Simulation summary

According to HSE06 hybrid DFT, Tc<sub>Sn</sub> in rutile O<sub>2</sub>Sn (lowest-energy structure taken separately for each charge) (remark: the supercell may bias an open shell's anisotropy; not checked against measurements) has a (+1/0) charge transition level above the VBM at -1.5% hydrostatic volume change of 1.571 eV, a (+1/0) charge transition level above the VBM at +1.5% hydrostatic volume change of 1.490 eV, a thermodynamic transition level ε(+1/0) relative to the valence band maximum under -2% biaxial strain in the (001) plane of 1.627 eV, a thermodynamic transition level ε(+1/0) relative to the valence band maximum under +2% biaxial strain in the (001) plane of 1.478 eV, a defect level E(+1/0) − E<sub>v</sub>, uniaxially stressed along [100] to -1% strain of 1.538 eV and a defect level E(+1/0) − E<sub>v</sub>, uniaxially stressed along [100] to +1% strain of 1.522 eV.
At the DLPNO-CCSD(T)/CBS//B3LYP-D4 plus ωB97M-V/SMD solvation level, the breaking of the silicon-silicon bond in Si(SiH<sub>3</sub>)F<sub>2</sub>-SiH<sub>3</sub> (a molecular model of silicon) by the HF<sub>2</sub>⁻ ion in water (microsolvated with 1 extra explicit H₂O, c(etchant) = 1 mol L⁻¹, associative mechanism, an alternative to the lowest path found) (remark: this method missed its lab check; rough, as a constrained structure stands in for a saddle; with so few waters the barrier may be far off) shows a ΔG‡ at 25 °C (maximum rise in G from the reactants or any prior minimum) of 66.7 kJ mol⁻¹.
At the r2SCAN+rVV10 level, a 3-atom bismuth cluster on oxygen-covered Mo(110) (1/2 monolayer, three-fold hollows, 2×1) (most stable configuration found, no reaction with the surface) (remark: this method missed its lab check) shows an energy per atom to break the cluster up completely into isolated adatoms on the surface of -0.05 eV, a detachment energy of one atom to an isolated adatom of -0.09 eV and a cohesive energy per atom of the adsorbed cluster, including its bonding to the surface, vs. free atoms (positive = bound) of 2.87 eV.
At the binary-encounter-Bethe (BEB) theory on G0W0 levels//ωB97X-D3(BJ) level, gaseous MoCl(PMe3) (name: chloro(trimethylphosphine)molybdenum) (remark: not checked against measurements) shows a Maxwell-averaged electron ionisation rate coefficient ⟨σv⟩ at T<sub>e</sub> = 2 eV of 1.7e-15 m³/s, a Maxwell-averaged electron ionisation rate coefficient ⟨σv⟩ at T<sub>e</sub> = 3 eV of 9.8e-15 m³/s, a Maxwell-averaged electron ionisation rate coefficient ⟨σv⟩ at T<sub>e</sub> = 5 eV of 4.8e-14 m³/s and a Maxwell-averaged electron ionisation rate coefficient ⟨σv⟩ at T<sub>e</sub> = 10 eV of 2e-13 m³/s.